Calculated properties

optB86b-vdW on r²SCAN geometries predicts that Fe migration by the vacancy mechanism in ScAl [Pm-3m] (on Al's site, paired with a vacancy of Al) has a Fe magnetic moment in the lowest-energy configuration of 0 Bohr magnetons. RPBE on r²SCAN geometries predicts that interstitial Fe in Ti2AlC [P63/mmc] has a magnetic moment on the Fe atom of 1.72 Bohr magnetons.